First-principles data

Formula & Space group & System & Theory & Remark & Result \\
\hline
HZO & Pc, monoclinic & Al–H complex (Al$_\text{Hf}$–H$_\text{i}$), polar orthorhombic phase, Hf and Zr in alternate (001) planes, charge +1, spin 1/2, about C1 symmetry, nucleus: Zr with 7 O at 2.04 to 2.29 Å, 2.28 Å from the atom with the most spin & HSE06 & a lower, rearranged state exists & C$_{Q}$(⁹¹Zr) -35.7 MHz; EFG asymmetry parameter η 0.26; Voronoi atomic spin population ρ -0.009 electrons; integrated s spin density inside the atomic PAW sphere -0.002 electrons; d-orbital spin population in the atom's PAW sphere -0.006 electrons \\
monoclinic zirconium dioxide & P2$_{1}$/c, monoclinic & Ca–vacancy complex (Ca$_\text{Zr}$–V$_\text{O}$), charge +1, spin 1/2, on the O site with 3 Zr at a mean 2.09 Å, about C1 symmetry, nucleus: Zr with 7 O at 2.03 to 2.27 Å, 2.15 Å from the atom with the most spin & PBEsol on HSE06 geometries & this charge is never the stable one & C$_{Q}$(⁹¹Zr) -13.6 MHz; Voronoi atomic spin population ρ -0.012 electrons \\